Calculated properties

[PBEsol on HSE06 geometries] alpha-Al2O3 (#167), Cl substitutional on O paired with an Al vacancy, charge -1, spin 1/2, about C1 symmetry, nucleus: Al with 6 O at 1.82 to 1.99 Å, 1.93 Å from the atom with the most spin (remark: the isotropic part lacks core polarization): ²⁷Al Fermi contact coupling A_iso = -15.7 MHz, axial part b of the aluminum-27 hyperfine interaction (A∥ = A_iso + 2b) = 0.62 MHz
[r²SCAN on HSE06 geometries] wurtzite AlN (#186), Al vacancy, charge -2, spin 1/2, about Cs symmetry, nucleus: Al with 4 N at 1.87 to 1.90 Å, 1.87 Å from the atom with the most spin, mean of 2 alike (remark: the isotropic part lacks core polarization): ²⁷Al Fermi contact coupling A_iso = -28.8 MHz, axial part b of the aluminum-27 hyperfine interaction (A∥ = A_iso + 2b) = 0.92 MHz